DFT results

Formula; Symmetry; Case; Functional; Remark; Formation enthalpy [eV]
ZrCu₆Ga₆; #12; neutral gallium vacancy defect (site 1 of 3), 26-atom host supercell, chemical potentials taken from the elemental phases; PBEsol; -; 1.91
SrCa₆Mg₂; #123; neutral strontium vacancy defect, 36-atom host supercell, chemical potentials taken from the elemental phases; PBEsol; doubtful; 2.07
SrMgAlSn2; I-4m2; neutral N interstitial, 45-atom cell, from the pure elements; HSE06; doubtful: it includes the strain energy of another functional's geometry; 0.01
SrCrNiP₂; #119; neutral strontium vacancy defect, 25-atom host supercell, chemical potentials taken from the elemental phases; PBEsol; -; 2.94
ordered Sn₀.₇₅Ge₀.₂₅O₂; #8; neutral tin vacancy defect (site 2 of 3), 36-atom host supercell, chemical potentials taken from the elemental phases; r2SCAN; -; 11.89
Pd₂Se₃; -; neutral palladium vacancy defect in a sheet, 20-atom host supercell, Pd-rich regime; PBEsol; -; 1.89
Ag₁₄InSn; #123; neutral antisite indium on the silver sublattice (site 2 of 5), 32-atom host supercell, chemical potentials taken from the elemental phases; PBEsol; doubtful; -0.19
LiBa5Nb4O15; R-3m; neutral O vacancy (site 1 of 3), 25-atom cell, from the pure elements; HSE06; doubtful: it includes the strain energy of another functional's geometry; 6.54